When a (100)-cut slab of SrScHfPt₂ intermetallic (~9 Å thick, outermost Pt replaced by Ir) is calculated with GGA-PBEsol, the WF is 3.3 eV.
We ran PET-OMat-S (machine-learned potential) on TaNb₂W₂Si₁₀ (tantalum niobium tungsten silicide) (space group #69) and found that its average volume per atom is 14 Å^3/atom.
We ran r2SCAN+D3(BJ)-ATM on Pt8In2P (space group Cmmm) and found that its average DOS within approximately ±0.4 eV of the Fermi level is 0.437 states/eV per atom.
We ran GGA-PBEsol on the Va_V⁰ defect (site 1 of 2) in HfNb₃V₂N₆ (hafnium niobium vanadium nitride) (space group #156) (relative to the pure elements, supercell of 48 atoms) and found that its defect formation energy is 3.3 eV.
When Tl2VCl5F (space group I4mm) is calculated with r²SCAN, the electron effective mass m* is 2.62 m₀.
We ran vdW-DF-cx on the (0 0 1) facet of Ba₃Sr intermetallic (space group #63) (slab thickness = 13.7 Å) and found that its average DOS within approximately ±0.2 eV of the Fermi level is 0.781 states/eV per atom.
We ran HSE on Si substituting for Nb in cubic perovskite BaNbO3 (space group Pm-3m) (1 in 7) and found that its average DOS within approximately ±0.4 eV of the Fermi level is 0.182 states/eV per atom.
When a neutral Ag-on-Sn antisite in BaAgSn (space group P4/nmm) (24-atom cell) is calculated with r²SCAN, the mean outward NN displacement Δr around the defect is 0.234 Å and the greatest distance moved by any host atom is 0.237 Å.